Computed values

α-cristobalite SiO2(101) with 4.9 single silanols per nm², band of the O-C stretch of CH3 bonded to O (the lower in wavenumber of 2 such; one mode per cell) at the reacting site after the step Hf-O-H* + Ti(OMe)4 → Hf-O-Ti(OMe)3* + MeOH (earlier: HfCl4 binds at O-H and loses Cl as HCl, then H2O replaces the grafted group's Cl with OH, releasing HCl (three times)), 1.6 nm² cell / GGA-PBEsol (remark: such values missed their lab check in r2SCAN+rVV10; the product may have lower forms) / harmonic frequency: 1095 cm⁻¹
reaction Ru(EtCp)2* → Ru(cyclo[C(CHCH3)CHCHCHCH])(EtCp)* + H* on Al-terminated RuAl(100) precovered with 4.3 C2H5 per nm², surface cell area 1.61 nm² / harmonic transition-state theory on optB88-vdW//rev-vdW-DF2 (remark: the same calculation in rev-vdW-DF2 missed its lab check on clean surfaces' barriers; may be too fast, as any rise to the separated fragments isn't counted) / log₁₀ of the forward rate constant k_f (s⁻¹) at 200 °C: -4.9 / log₁₀ of the forward rate constant k_f (s⁻¹) at 300 °C: -1.9 / log₁₀ of the forward rate constant k_f (s⁻¹) at 400 °C: 0.3 / log10(s_r) at 300 °C, with s_r the reactive sticking coefficient without blocking by the layer: -12.7